First-principles data

At the r2SCAN meta-GGA level, Cr2W (I4/mmm) shows a V/N of 13 Å3/atom.

According to r2SCAN+rVV10, Y4CuTe3 (Cmmm) has a V/N of 28 Å3/atom.